Calculated properties

Task: estimate the DFT-r2SCAN result for ErBiO3 (space group R3c).
Answer: formation energy from the elements -2.58 eV per atom